Dy2Fe12P7 in Pm / DFT (r2SCAN) / N_5d(E_F) of Dy in states/(eV·Dy atom) 0.30 / N_3d(E_F) of Fe in states/(eV·Fe atom) 0.67 / N_3p(E_F) of P in states/(eV·P atom) 0.12
K3CePa3Se8 in R-3m / r2SCAN+rVV10 / N_5d(E_F) of Ce in states/(eV·Ce atom) 0.30 / N_4f(E_F) of Ce in states/(eV·Ce atom) 0.39 / N_6d(E_F) of Pa in states/(eV·Pa atom) 0.80 / N_5f(E_F) of Pa in states/(eV·Pa atom) 1.01 / N_4p(E_F) of Se in states/(eV·Se atom) 0.061
CrAuTe4 in P2/m / r2SCAN+rVV10 / N_5d(E_F) of Au in states/(eV·Au atom) 0.040 / N_3d(E_F) of Cr in states/(eV·Cr atom) 0.069 / N_5s(E_F) of Te in states/(eV·Te atom) 0.004 / N_5p(E_F) of Te in states/(eV·Te atom) 0.068
Cu3Ir2 in R-3m / DFT (r2SCAN) / N_5d(E_F) of Ir in states/(eV·Ir atom) 0.98 / N_3d(E_F) of Cu in states/(eV·Cu atom) 0.15
CaZnSn in Pnma / DFT (r2SCAN) / N_3d(E_F) of Ca in states/(eV·Ca atom) 0.19 / N_3d(E_F) of Zn in states/(eV·Zn atom) 0.005 / N_5s(E_F) of Sn in states/(eV·Sn atom) 0.011 / N_5p(E_F) of Sn in states/(eV·Sn atom) 0.19
Ru4V5Nb in P4/mmm / DFT (r2SCAN) / N_4d(E_F) of Nb in states/(eV·Nb atom) 0.47 / N_3d(E_F) of V in states/(eV·V atom) 1.08 / N_4d(E_F) of Ru in states/(eV·Ru atom) 0.52
ZnNiHf in P-62m / DFT (r2SCAN) / N_5d(E_F) of Hf in states/(eV·Hf atom) 0.92 / N_3d(E_F) of Ni in states/(eV·Ni atom) 0.39 / N_3d(E_F) of Zn in states/(eV·Zn atom) 0.015
SnIrNiLaP in P4/nmm / DFT (r2SCAN) / N_5d(E_F) of La in states/(eV·La atom) 0.68 / N_4f(E_F) of La in states/(eV·La atom) 0.085 / N_3d(E_F) of Ni in states/(eV·Ni atom) 0.65 / N_5d(E_F) of Ir in states/(eV·Ir atom) 0.47 / N_5s(E_F) of Sn in states/(eV·Sn atom) 0.021 / N_5p(E_F) of Sn in states/(eV·Sn atom) 0.29